First-principles data

Q: What does SevenNet-l3i5 (machine-learned potential) give for TiSi<sub>2</sub>O<sub>6</sub> in C222 (P2 order with 33% unlike pairs)?
A: The energy relative to the C222 order with 67% unlike pairs is 12.45 meV/atom.